Computed values

According to r2SCAN meta-GGA, an In atom (bonded to 4 O; 3.84 Å from the defect) at interstitial H (charge -1; as H on metal; nearest metals In at 1.8 Å, In at 2.2 Å, Ga at 3.0 Å, Zn at 3.6 Å and In at 3.7 Å) in amorphous In-Ga-Zn oxide (In:Ga:Zn = 3:2:1) (remark: not checked against measurements; a learned potential made the glass; usually not the lowest form at this charge; includes a lasting rearrangement of the glass; without the cell's charged background, about 0.2 eV higher per unit of positive charge; with the core hole its sign may differ) has an initial-state In 1s binding-energy shift (relative to its element's mean in the defect-free film) of 0.21 eV and an initial-state In 1s binding-energy shift (relative to the same atom without the defect) of 0.06 eV. According to r2SCAN meta-GGA, Cl replacing Cu at the coincident-site interface formed by Al-terminated θ-CuAl2(001) and Ta-terminated WC-type TaN(0001) (one solute atom per 1.08 nm², matched at 3:15 surface cells, rotated by 15°, TaN strained by 0.1% and -3.7%) (remark: this method missed its lab check; an idealized interface, with no sites tried inside the TaN; a lower, rearranged form isn't counted; may depend strongly on the coverage; the host has moments that may be an artifact; the conductor would break within itself first; the fracture surfaces are metastable) has a Rice-Wang change in the work of separation per solute atom (negative if embrittling) (solute on the CuAl2 fracture surface) of -2.07 eV and a change in the work of separation per area (solute on the CuAl2 fracture surface) of -0.31 J/m². According to r2SCAN+rVV10, antipolar orthorhombic Pbca ZrO2 with a holmium cation fraction of 12.5% and a compensating oxygen-vacancy concentration of 3.12% of O sites (stress-free, one quasi-random Zr28Ho4O62 cell) has a volume per cation site of 34.45 Å³. According to DFT (PBEsol), the band of the Hf-O stretch of OH bonded to Hf (the highest in wavenumber of 3 such; one mode per cell) at the reacting site before the step Hf-O-H* + AlMe3 → Hf-O-AlMe2* + CH4 (earlier: HfCl4 binds at O-H and loses Cl as HCl, then H2O replaces the grafted group's Cl with OH, releasing HCl (three times)) on hydroxylated α-cristobalite SiO2(101) (single silanols, 4.9 OH/nm²) (1.6 nm² cell) (remark: such values missed their lab check in r2SCAN+rVV10; less sure, as it couples to atoms that were held) has a harmonic wavenumber of 700 cm-1. At the PBEsol ΔSCF on r2SCAN+rVV10 geometries level, a surface Hf atom (bonded to 7 O; 1.2 Å below the adsorbate-free surface's top heavy atom) beside reacted F2 (split into 2 × F (on Hf)) on clean monoclinic HfO2(001) surface (coverage 0.95 per nm²) (remark: its lab check passed, but had no case like this; the surface is metastable, as it has a lower form; other products may be lower; less sure for a transition metal in a compound) shows a core-level Hf 4f7/2 binding-energy shift (relative to the substrate's own line) of -0.10 eV. At the r2SCAN meta-GGA level, scandium diffusion via vacancies in orthorhombic ZrSi2 (Cmcm) (on Zr's site, paired with a vacancy of Zr, axes c < a < b) shows a Bader charge of Sc (in the lowest state) of 1.47 e, a magnetic moment of Sc (in the lowest state) of 0 μB, a relaxation volume (in the lowest state) of -8.0 Å³ and a shortest Sc-Si distance (in the lowest state) of 2.72 Å. At the r2SCAN meta-GGA level, O vacancy close to the Si(001)/SiO2 interface (3.1 Å into the amorphous SiO2 from interface 2, at a site bonded to 2 Si, Fermi level at the VBM of Si, against O2 molecules) (remark: one site in one model; the carrier is trapped on other atoms nearby; its rebonding leaves an atom further out short of a bond; the defect moves or rebonds away from this site; not checked against measurements) shows a formation energy (charge +1) of 7.11 eV. At the PBEsol ΔSCF on r2SCAN+rVV10 geometries level, a C atom (bonded to 2 H and 2 C; one of 2 alike) of intact adsorbed (1,3-cyclohexadiene)(methylcyclopentadienyl)iridium on bare Ir(111) surface (coverage 0.98 per nm²) (remark: not checked against measurements; partly dissociated, with a bond stretched by over 18%; the hole is probably overscreened in this small cell; a charge-transfer final state, so the main line may lie higher) shows a core-level C 1s binding-energy shift (relative to C bonded to 2 H and 2 C in gaseous Ir(MeCp)(chd), after adding the adsorbate-free surface's work function) of 0.61 eV. At the r2SCAN with a full core hole level, an O atom (neighbours Ga at 1.81 Å (which has 4 O), Zn at 1.91 Å (4 O), Zn at 2.01 Å (4 O)) in amorphous Ga-Zn oxide (Ga:Zn = 1:5) (defect-free, quenched sample 2, 1 eV broadening, energy scale calibrated to ZnO's measured peak) (remark: not checked against measurements; a learned potential made the glass) shows a peak cross-section of the O K-edge absorption (1st of 2 peaks) of 1.20 Mb and a peak cross-section of the O K-edge absorption (2nd of 2 peaks) of 0.38 Mb. According to HSE06-D3(BJ)//r2SCAN+rVV10, the reaction NH2N(CH3)2(g) → NH2* + N(CH3)2* (dissociative adsorption; NH2 goes to the Al rest atom and N(CH3)2 to the Al adatom) at an adatom and the nearest rest atom (bare Al and bare Al) on clean AlN(0001)-2×2 with Al adatoms (1.00 nm² cell) (remark: not checked against measurements) has an adsorption energy before reaction (negative if bound) of -1.87 eV and a reaction energy (from the separated reactants to the product) of -4.69 eV. According to r2SCAN+rVV10, a ferroelectric Pca2_1 Hf0.5Zr0.5O2(001) film sandwiched between Mo(110) electrodes under short-circuit conditions (8 cation planes thick, ordered alloy, bcc Mo strained to fit the film, abrupt single-domain model, polarization counted from cubic fluorite, with 1/2 O added for each outermost cation at its top interface) (remark: not checked against measurements; such voltages were far off in lab checks, mostly with the wrong sign) has a built-in voltage (top electron barrier minus bottom, at zero displacement field) of -0.07 V. According to optB88-vdW//rev-vdW-DF2, the reaction Si2Cl6* → 2 SiCl3* on Ni/Si-terminated NiSi(111) precovered with 5.2 Cl per nm² (1.16 nm² cell) (remark: the same calculation in rev-vdW-DF2 missed its lab check on clean surfaces' barriers; the search may have missed a lower arrangement of the layer; only an estimate, as no saddle converged) has an activation barrier from the adsorbed reactant of 2.67 eV and an energy of the transition state relative to the gas-phase reactant of 2.00 eV.